RPBE predicts that O substituting for N at the Σ3 (112)[1-10] symmetric tilt grain boundary in rock-salt TiN (one solute atom per 0.88 nm²) (remark: not checked against measurements) has a segregation energy from a substitutional site in bulk TiN (negative if bound) (most stable site) of -0.62 eV.
LAK on r²SCAN geometries predicts that an O atom (bonded to 3 In; 2.90 Å from the defect) at an O vacancy holding one H (charge -1; as H on metal; the missing O was bonded to 3 In and 1 Zn; nearest metals In at 1.7 Å, Zn at 1.7 Å, In at 2.1 Å, In at 2.5 Å and Ga at 3.6 Å) in amorphous InGaZnO4 (remark: such values missed their lab check; a learned potential made the glass; it may ionize in a larger cell; metals trap two of the electrons, and in HSE06 such forms are almost never as stable as charge +1) has a quadrupole coupling C_Q of ¹⁷O of 4.29 MHz.
rev-vdW-DF2//r²SCAN+rVV10 gives the reaction NH2N(CH3)2(g) → NH2* + N(CH3)2* (dissociative adsorption; NH2 goes to the N atom and N(CH3)2 to the Al atom) at two top atoms that face each other across a trough (bare Al and bare N) on clean AlN(10-10) slab (cell area 1.23 nm²) (remark: not checked against measurements) an adsorption energy before reaction (negative if bound) of -2.66 eV and a reaction energy (from the separated reactants to the product) of -1.03 eV.
r²SCAN+rVV10 gives perovskite KTaO3 with 4 Ta replaced by Nb in a supercell of 8 formula units (Cc structure, single quasi-random supercell, no applied stress, pseudo-cubic axes a, b, c from shortest to longest) (remark: not checked against measurements; the cell is polar, so this may be a frozen ferroelectric's response; the soft mode is very sensitive to the pseudopotentials; includes local shifts around the defects) an ionic polarization from formal charges of 15.0 μC/cm².
r²SCAN with a full core hole gives an O atom (of a hydroxyl; neighbours In at 2.17 Å (which has 6 O), In at 2.21 Å (5 O), In at 2.38 Å (6 O); H at 0.971 Å; 0.97 Å from the defect) at interstitial H (charge +1; as a hydroxyl; nearest metals In at 2.7 Å, In at 2.7 Å, In at 2.7 Å, In at 3.2 Å and In at 3.8 Å) in amorphous In2O3 (1 eV broadening, energy scale calibrated to ZnO's measured peak) (remark: not checked against measurements; a learned potential made the glass; the structure isn't a minimum in HSE06) a peak cross-section of the O K-edge absorption (1st of 3 peaks) of 1.69 Mb, a peak cross-section of the O K-edge absorption (2nd of 3 peaks) of 0.92 Mb and a peak cross-section of the O K-edge absorption (3rd of 3 peaks) of 0.51 Mb.
ωB97M-V//ωB97X-D3(BJ) gives gaseous La(iPr)2 (name: diisopropyllanthanum) (remark: not checked against measurements) an adiabatic electron affinity of 0.50 eV.
rev-vdW-DF2 predicts that solid C8H24B2N2 (SMILES CC(C)(C)[NH+]1[BH2-][NH+](C(C)(C)C)[BH2-]1) (molecular crystal, space group 61 (Pbca), unit cell of 4 formula units) has a mean B-N bond length of 1.603 Å, a shortest intermolecular H-H contact of 2.02 Å, a shortest intermolecular C-H contact of 2.75 Å and a shortest intermolecular B-H contact of 3.08 Å.
PBEsol on HSE06 geometries predicts that Cr on La's site in hexagonal La2O3 in P-3m1 (charge 0, spin 3/2, about Cs symmetry, nucleus: Cr with 4 O at 1.86 to 1.94 Å, part of the defect and with the most spin) (remark: not checked against measurements) has a quadrupole coupling eQVzz/h of ⁵³Cr of -20.6 MHz.
r²SCAN with half a core hole predicts that an O atom (of a hydroxyl; neighbours Ga at 1.95 Å (which has 4 O), Ga at 1.99 Å (5 O); H at 0.977 Å; 0.98 Å from the defect) at interstitial H (charge +1; as a hydroxyl; nearest metals Ga at 2.5 Å, Ga at 2.5 Å, Zn at 2.6 Å, Zn at 2.9 Å and Ga at 3.1 Å) in a-GaZnO (Ga:Zn = 5:1) (1 eV broadening applied, energy calibrant: measured ZnO peak) (remark: such values missed their lab check; a learned potential made the glass) has an onset of the O K-edge absorption (where the cross-section reaches 0.25 Mb) of 534.29 eV, a centroid of the O K-edge absorption (over 528 to 548 eV) of 540.14 eV, a peak energy of the O K-edge absorption (1st of 2 peaks) of 536.3 eV and a peak energy of the O K-edge absorption (2nd of 2 peaks) of 539.5 eV.
r²SCAN gives substitutional I on the As site in ordered Ga0.875Al0.125As in F-43m (ordered alloy, 16e site, 1 Al + 3 Ga neighbours at a mean 2.45 Å) a distance from the I atom to its nearest neighbour, Al (charge 0) of 2.72 Å and a displacement of the I atom from the lattice site (charge 0) of 0.19 Å.
PBEsol ΔSCF on r²SCAN+rVV10 geometries predicts that a surface O atom (bonded to 3 Hf, and to Ti of the adsorbate; 1.5 Å below the adsorbate-free surface's top heavy atom) beside the adsorbed product of the step O-H* + Ti(OiPr)4 → O-Ti(OiPr)3* + iPrOH on hydroxylated m-HfO2(-111) surface with terminal OH, bridging OH and H2O coverages of 2.3, 2.3 and 2.3 nm⁻² (0.76 nm⁻² coverage) (remark: its lab check passed, but had no case like this; the product may have lower forms) has a core-level O 1s binding energy (from the vacuum level of the adsorbate-free surface, calibrated to one measured line) of 534.86 eV and a core-level O 1s binding-energy shift (relative to the substrate's own line) of -0.03 eV.
GGA-PBEsol gives the band of the N-H stretch of hydrogen-bonded NH2 bonded to Ga (one mode per cell) at the reacting site after the step N-H* + HfCl4 → N-HfCl3* + HCl on GaN(10-10), with one NH2 on each top Ga and one H on each top N (1.0 nm² cell) (remark: not checked against measurements; the product may have lower forms; rough, from few k-points) an infrared intensity (per cell, summed over both in-plane directions) of 1100 km/mol.
LAK on r²SCAN geometries gives an O atom (neighbours Ga at 1.86 Å (which has 4 O), Ga at 1.91 Å (4 O), Ga at 1.94 Å (4 O); 2.72 Å from the defect) at an O vacancy with one H 3.0 Å away (charge -1; as H on metal; the missing O was bonded to 3 Ga; the metals nearest to the vacant site are Ga at 1.4 Å, Ga at 1.7 Å, Ga at 2.2 Å, Ga at 3.5 Å and Ga at 3.5 Å) in a-InGaO (In:Ga = 1:5) (remark: such values missed their lab check; a learned potential made the glass; metals trap two of the electrons, and in HSE06 such forms are almost never as stable as charge +1; includes a lasting rearrangement of the glass) a quadrupole coupling C_Q of ¹⁷O of 6.23 MHz and a field-gradient asymmetry η of 0.21.
HSE06 on r²SCAN geometries gives an O atom (bonded to 1 In and 3 Ga at 1.88 to 2.53 Å) in amorphous In-Ga oxide (In:Ga = 1:2) (defect-free, quenched sample 8) (remark: such values missed their lab check; a learned potential made the glass) a quadrupole coupling C_Q of ¹⁷O of 3.62 MHz.
r²SCAN+rVV10 predicts that the etch step *Ru + *Cl → RuCl(g) (the Ru is an adatom, and takes Cl from the terrace) on RuAl(110) with 1.0 Cl per nm² on the terrace (1.00 nm² supercell) (remark: not checked against measurements; its electronic state is in doubt; r2SCAN+rVV10's magnetism here may be an artefact; the open-shell product is less sure) has a desorption energy of the gaseous product of 5.40 eV.
r²SCAN+rVV10 predicts that Re at the Mo site of a free-standing 2H-phase Janus MoSSe monolayer (remark: the carrier is lower when delocalised; such values missed their lab check) has a transition level above valence band (0/-1) of 1.95 eV, a transition level below conduction band (0/-1) of -0.28 eV and a transition level relative to the vacuum level (0/-1) of -3.93 eV.